Computed values

When W on Sr's site in cubic SrTiO3 in Pm-3m is calculated with DD-RSH-CAM (remark: spin-orbit coupling matters here, and is left out; less sure for a partly filled d or f shell), the transition level above valence band (+4/+2) is 3.20 eV and the transition level below conduction band (+4/+2) is 1.07 eV.
We ran r2SCAN+rVV10+SOC on C on As's site in free-standing monolayer arsenene (buckled honeycomb) (remark: such values missed their lab check) and found that its transition level above valence band (+1/0) is -0.17 eV, its transition level below conduction band (+1/0) is 1.97 eV, its transition level relative to the vacuum level (+1/0) is -5.72 eV, its transition level above valence band (0/-1) is 1.61 eV, its transition level below conduction band (0/-1) is 0.19 eV and its transition level relative to the vacuum level (0/-1) is -3.93 eV.
When Si on S's site in free-standing monolayer 2H-MoS2 is calculated with r2SCAN+rVV10 (remark: such values missed their lab check), the transition level above valence band (0/-1) is 0.81 eV, the transition level below conduction band (0/-1) is 0.96 eV, the transition level relative to the vacuum level (0/-1) is -5.35 eV, the transition level above valence band (-1/-2) is 2.41 eV, the transition level below conduction band (-1/-2) is -0.65 eV and the transition level relative to the vacuum level (-1/-2) is -3.75 eV.
When As on O's site in monoclinic HfO2 in P21/c (on the O site with 3 Hf neighbours at a mean 2.08 Å, net spin 0 μB at charge +7 and 1 μB at charge +6) is calculated with HSE (remark: it has rearranged away from the named sites; one charge is never the lowest (negative U); an unsure charge correction), the transition level above valence band (+7/+6) is 2.14 eV and the transition level below conduction band (+7/+6) is 3.58 eV.
When Cr on Mo's site beside a vacancy of Te in free-standing monolayer 2H-MoTe2 is calculated with rev-vdW-DF2 (remark: such values missed their lab check), the transition level above valence band (+1/0) is 0.09 eV, the transition level below conduction band (+1/0) is 1.01 eV, the transition level relative to the vacuum level (+1/0) is -4.99 eV, the transition level above valence band (0/-1) is 0.84 eV, the transition level below conduction band (0/-1) is 0.27 eV and the transition level relative to the vacuum level (0/-1) is -4.24 eV.
When a substitutional P impurity at the B site (PB) in c-BN is calculated with r2SCAN with HSE06 band edges (remark: the host's gap may be too narrow), the transition level above valence band (+1/0) is 4.59 eV and the transition level below conduction band (+1/0) is 1.20 eV.
When Bi on La's site in hexagonal La2O3 in P-3m1 is calculated with r2SCAN with HSE06 band edges (remark: spin-orbit coupling matters here, and is left out; r2SCAN misplaces the host's 4f levels; a charge may not be stable; the host's gap may be too narrow), the transition level above valence band (-2/-3) is 4.13 eV, the transition level below conduction band (-2/-3) is 1.15 eV, the transition level above valence band (-3/-4) is 4.34 eV and the transition level below conduction band (-3/-4) is 0.95 eV.
We ran DD-RSH-CAM on C on Be's site in wurtzite BeO in P63mc (remark: the host's gap may be too wide) and found that its transition level above valence band (-2/-3) is 8.55 eV, its transition level below conduction band (-2/-3) is 3.12 eV, its transition level above valence band (-3/-4) is 9.40 eV and its transition level below conduction band (-3/-4) is 2.28 eV.
When a substitutional Ge impurity at the N site (GeN) in wurtzite GaN (spin magnetic moments of 0 and 1 μB in charge states +5 and +4, respectively, metastable in charge state +4) is calculated with DD-r2SCAN (remark: it has rearranged away from the named sites; the same atoms are lower as another defect; one charge is never the lowest (negative U); an unsure charge correction), the transition level above valence band (+5/+4) is 1.07 eV and the transition level below conduction band (+5/+4) is 2.62 eV.
When a substitutional Au impurity at the W site (AuW) in 2H-WSe$_{2}$ is calculated with r2SCAN+rVV10 with HSE06 band edges (remark: spin-orbit coupling matters here, and is left out; less sure for a partly filled d or f shell; a charge may not be stable), the transition level above valence band (-1/-2) is 1.24 eV and the transition level below conduction band (-1/-2) is 0.26 eV.
When a substitutional C impurity at the N site (CN) in Al$_{7}$ScN$_{8}$ in Cm (at the 4b lattice site of an ordered alloy, surrounded by 3 aluminum and 1 scandium atoms averaging 1.91 Å from the site) is calculated with G0W0 from r2SCAN + r2SCAN relaxation energies (remark: the host's gap may be too narrow; not converged with the cell's size; not checked against measurements), the transition level above valence band (0/-1) is 2.83 eV.
When a substitutional Ge impurity at the Hf site (GeHf) in ZrHfO$_{4}$ in P2$_{1}$ (ordered alloy) is calculated with HSE (remark: the carriers may be the host's own; a charge may not be stable; the host's gap may be too narrow), the transition level above valence band (+2/0) is 0.97 eV and the transition level below conduction band (+2/0) is 4.78 eV.
When interstitial K in ZnInGaO4 in R3m is calculated with HSE06 + a hydrogenic model with r2SCAN's band mass (remark: a lower state may be missing; the host's gap may be too narrow; this method missed its lab check), the transition level above valence band (+1/0) is 3.01 eV and the transition level below conduction band (+1/0) is 0.03 eV.
When Ag in an interstitial position (Ag$_{i}$) in CuAu-I AlGaAs$_{2}$ (ordered alloy) is calculated with DD-RSH-CAM (remark: a lower state may be missing; the guest may have taken a host atom's site; less sure for a partly filled d or f shell; this method missed its lab check), the transition level above valence band (+1/-1) is 1.67 eV and the transition level below conduction band (+1/-1) is 0.36 eV.
We ran HSE on a vacancy of Zn in wurtzite ZnO in P63mc (net spin 3 μB at charge +1 and 2 μB at charge 0) and found that its transition level above valence band (+1/0) is 0.35 eV and its transition level below conduction band (+1/0) is 2.20 eV.
We ran HSE on Mn on Mo's site in free-standing monolayer 2H-MoSe2 (remark: the defect holds the carrier little better than the perfect sheet does; such values missed their lab check) and found that its transition level above valence band (-1/-2) is 2.20 eV, its transition level below conduction band (-1/-2) is -0.22 eV and its transition level relative to the vacuum level (-1/-2) is -3.52 eV.
We ran r2SCAN with HSE06 band edges on Ru on Y's site in YAG (Y3Al5O12) in Ia-3d (remark: less sure for a partly filled d or f shell; the host's gap may be too narrow) and found that its transition level above valence band (-1/-2) is 5.47 eV and its transition level below conduction band (-1/-2) is 0.78 eV.
We ran HSE on Ti in an interstitial position (Ti$_{i}$) in diamond cubic Si in Fd$\bar{3}$m (remark: a lower state may be missing; less sure for a partly filled d or f shell; a charge may not be stable; this method missed its lab check) and found that its transition level above valence band (+2/+1) is 0.13 eV and its transition level below conduction band (+2/+1) is 1.01 eV. In the lab, Si (Fd-3m) shows a defect level above the valence band of 0.26 eV (for Ti, double donor (+/++), interstitial) and a defect level above the valence band of 0.25 eV (for Ti, double donor, H180 level, usually assigned to interstitial Ti).
We ran HISS on an In vacancy (VIn) in bixbyite In$_{2}$O$_{3}$ (In site in a shell of 6 O, mean radius 2.19 Å, charge states -1 and -2 with net moments of 0 μB and 1 μB respectively, the -1 state being metastable) (remark: one charge is never the lowest (negative U); the host itself traps this carrier about as well; this method missed its lab check) and found that its transition level above valence band (-1/-2) is 2.70 eV and its transition level below conduction band (-1/-2) is 0.85 eV.
When an extra Ga atom in amorphous silicon oxycarbide with 9% C and no H (mean over cells' lowest sites) is calculated with r²SCAN (remark: not checked against measurements; the glass is a bond-switching model), the transition level above valence band (+1/0) is 3.18 eV.
When a substitutional Ca impurity at the Ga site (CaGa) in β-Ga$_{2}$O$_{3}$ (minimum-energy configuration at every charge state) is calculated with DD-r2SCAN (remark: not checked against measurements), the transition level above valence band (0/-1) is 1.53 eV, the pressure coefficient of the transition level's height above the valence band (0/-1) is -5 meV/GPa and the pressure coefficient of the transition level's depth below the conduction band (0/-1) is 50 meV/GPa.
We ran DD-r2SCAN on an O–P defect pair (ON–PSi) in beta-Si$_{3}$N$_{4}$ (minimum-energy configuration at every charge state) (remark: the pair may not be bound; not checked against measurements) and found that its transition level above valence band (+2/0) is 2.38 eV, its pressure coefficient of the transition level's height above the valence band (+2/0) is 10 meV/GPa and its pressure coefficient of the transition level's depth below the conduction band (+2/0) is 4 meV/GPa.
When a substitutional Ge impurity at the Mg site (GeMg) in B1 MgO is calculated with HSE (remark: the host's gap may be too narrow), the transition level above valence band (+2/0) is 4.06 eV and the transition level below conduction band (+2/0) is 2.48 eV.
We ran r2SCAN with HSE06 band edges on Mo on Al's site in YAl3N4 in Cm (an ordered alloy, on the 2a site with 4 N neighbours at a mean 1.95 Å) (remark: less sure for a partly filled d or f shell; an unsure finite-size correction; the host's gap may be too narrow) and found that its transition level above valence band (+3/+2) is 1.35 eV and its transition level below conduction band (+3/+2) is 2.36 eV.
We ran DD-r2SCAN on C on O's site next to interstitial H in monoclinic ZrO2 in P21/c (in its lowest form at each charge) (remark: its two charges lie on unlike sites or axes; not checked against measurements) and found that its transition level above valence band (+1/-1) is 3.33 eV, its pressure coefficient of the transition level's height above the valence band (+1/-1) is 21 meV/GPa and its pressure coefficient of the transition level's depth below the conduction band (+1/-1) is -20 meV/GPa.
When a substitutional Al impurity at the Ge site (AlGe) in Ge$_{4}$Se$_{3}$S in P$\bar{1}$ (ordered alloy, Wyckoff 2i, site coordination 1 S + 2 Se, d$_{avg}$ = 2.53 Å) is calculated with r2SCAN+rVV10 with HSE06 band edges (remark: a charge may not be stable; this method missed its lab check), the transition level above valence band (+1/0) is 0.58 eV, the transition level below conduction band (+1/0) is 0.87 eV, the transition level above valence band (0/-1) is 0.79 eV and the transition level below conduction band (0/-1) is 0.67 eV.
When interstitial Ag in α-GeTe in R3m is calculated with HSE (remark: a lower state may be missing; spin-orbit coupling matters here, and is left out; less sure for a partly filled d or f shell; this method missed its lab check), the transition level above valence band (+1/-1) is 0.50 eV and the transition level below conduction band (+1/-1) is 0.23 eV.
We ran r2SCAN with HSE06 band edges + a polaron self-interaction correction on a substitutional Cl impurity at the O site (ClO) in ferroelectric TaLiO$_{3}$ (remark: the host's gap is unsure; this method missed its lab check) and found that its transition level above valence band (+1/0) is 4.89 eV and its transition level below conduction band (+1/0) is 0.55 eV.
When O interstitial in 3:2:1 (In:Ga:Zn) amorphous In-Ga-Zn oxide (peroxo site (q = 0 geometry), O(1)–In 2.10/2.12 Å, O(2)–Zn 2.18 Å, O(2)–In 2.21 Å) is calculated with r²SCAN (remark: a learned potential made the glass; not checked against measurements, and a related check on crystals missed; one site in one model), the transition level above valence band (0/-2) is 0.34 eV.
When interstitial W in Pb2ZrTiO6 in R3m is calculated with HSE (remark: a lower state may be missing; spin-orbit coupling matters here, and is left out; less sure for a partly filled d or f shell; the host's gap is unsure; this method missed its lab check), the transition level above valence band (+1/0) is 3.21 eV, the transition level below conduction band (+1/0) is 0.72 eV, the transition level above valence band (0/-2) is 3.26 eV and the transition level below conduction band (0/-2) is 0.66 eV.
We ran r²SCAN on a substitutional Cu dopant (CuC) in C in Fd$\bar{3}$m (overall spin moment 3 μB when the defect charge is 0, 2 μB when it is -1) (remark: this method missed its lab check) and found that its transition level above valence band (0/-1) is 2.28 eV and its transition level below conduction band (0/-1) is 2.08 eV.
When Al on Cu's site in Cu2O in Pn-3m is calculated with HSE (remark: spin-orbit coupling matters here, and is left out; a charge may not be stable), the transition level above valence band (+2/+1) is 0.23 eV and the transition level below conduction band (+2/+1) is 1.80 eV.